Computed values

When CaRh4P3 [P4/mmm] is calculated with DFT-r2SCAN, the average Bader charge of Ca is 1.40 e, the average Bader charge of Rh is -0.18 e and the average Bader charge of P is -0.23 e.
We ran DFT-r2SCAN on Ti4TaPd3 [Pmmm] and found that its average Bader charge of Ti is 1.21 e, its average Bader charge of Ta is -0.74 e and its average Bader charge of Pd is -1.36 e.